Simulation summary

formula; functional; potential step due to the interface dipole [eV]
tetragonal Sr3Ti2O7(001) with a kesterite Cu2ZnGeTe4(001) overlayer; r2SCAN+rVV10; 1.99